Computed values

Task: estimate the optB86b-vdW result for Cd substituting for Pd (next to 6 Al and 7 Pd) in Pd5Al3 (Pbam) (10% Cd).
Answer: density of states within about 0.4 eV of the Fermi energy 0.354 states/eV per atom